Within HSE06 hybrid DFT, Sb on Se's site in MgZnSe2 in P-4m2 (an ordered alloy) is found to have a dNN(Sb–Se) at q = +3 of 2.59 angstrom, an off-centre displacement of the Sb atom at charge +3 of 1.71 angstrom, a dNN(Sb–Se) at q = +2 of 2.64 angstrom, an off-centre displacement of the Sb atom at charge +2 of 0.94 angstrom, a dNN(Sb–Zn) at q = +1 of 2.62 angstrom and an off-centre displacement of the Sb atom at charge +1 of 0.60 angstrom.